formula	symmetry	method	result
ordered Mg0.75Hg0.25O	C2/m, monoclinic	HLE17	reciprocal of the direction-averaged inverse hole effective mass 1.391 m0
IrV5	Cmmm, orthorhombic	RPA@r2SCAN	formation enthalpy -0.3 eV atom⁻¹